Simulation summary

Formula, Space group, Case, Theory, Remark, Result
MoReS4, -, "sheet, +2% biaxial strain in its plane", LDA (VWN), -, DOS near E_F (about ±0.2 eV) 0.576 states/eV per atom
MgCuPCl, "Pmm2, orthorhombic", at 1.5 GPa, LDA, -, DOS near E_F (about ±0.2 eV) 0.230 states/eV per atom; average band velocity magnitude at E_F 5.053 10⁵ m/s
NbWS4, Cm, -2.4% biaxial strain in the (100) plane, PBE+D3(BJ), -, DOS near E_F (about ±0.2 eV) 0.472 states/eV per atom; energy relative to the unstrained structure 18.46 meV/atom; average in-plane stress (tensile positive) -6.968 GPa
palladium oxide PdO2, "P42/mnm, tetragonal", -, r2SCAN, -, DOS near E_F (about ±0.2 eV) 0.629 states/eV per atom
anti-NiAs-type NbN, -, -, LDA (VWN), -, DOS near E_F (about ±0.2 eV) 0.211 states/eV per atom
iridium palladium nickel germanide IrPd2NiGe2, "P-4m2, tetragonal", -, WC, -, DOS near E_F (about ±0.2 eV) 0.389 states/eV per atom
yttrium bromide YBr, "P-3m1, trigonal", -, LDA+SOC, -, DOS near E_F (about ±0.2 eV) 1.375 states/eV per atom; average band velocity magnitude at E_F 2.028 10⁵ m/s
intermetallic PtCu2, "I4/mmm, tetragonal", -, PBEsol, -, DOS near E_F (about ±0.2 eV) 0.391 states/eV per atom; average band velocity magnitude at E_F 7.592 10⁵ m/s
Y2VP2O2, "P-6m2, hexagonal", at 2.5 GPa, optB88-vdW, doubtful, DOS near E_F (about ±0.2 eV) 0.318 states/eV per atom
lanthanum scandium germanide LaScGe, "I4/mmm, tetragonal", on the lattice of LaScSb, PBEsol, "doubtful: the average over energy may be far from the value at the Fermi level itself, and can even change the other way", DOS near E_F (about ±0.2 eV) 1.416 states/eV per atom
intermetallic Ta2IrCo5, "Amm2, orthorhombic", -, PBEsol, -, DOS near E_F (about ±0.2 eV) 0.870 states/eV per atom
Pb4GeSn3, "P2, monoclinic", -, r2SCAN, -, DOS near E_F (about ±0.2 eV) 0.163 states/eV per atom
GeSi3C4, "Cm, monoclinic", -, PBE, -, DOS near E_F (about ±0.2 eV) 0.161 states/eV per atom
θ-CuGa2, -, +3% biaxial strain in the (001) plane, r2SCAN, -, DOS near E_F (about ±0.2 eV) 0.283 states/eV per atom; average in-plane stress (tensile positive) 3.567 GPa
cobalt ruthenium silicide Co2RuSi6, "P-3m1, trigonal", -, PBE, -, DOS near E_F (about ±0.2 eV) 0.370 states/eV per atom
Co2Pd, P-3m1, -1.5% biaxial strain in the (0001) plane, LDA, -, DOS near E_F (about ±0.2 eV) 0.864 states/eV per atom; average band velocity magnitude at E_F 3.789 10⁵ m/s; spin polarisation of the electronic states near the Fermi level -51.25 %; maximum site-projected spin moment 1.662 μB; energy relative to the unstrained structure 8.732 meV/atom; average in-plane stress (tensile positive) -8.227 GPa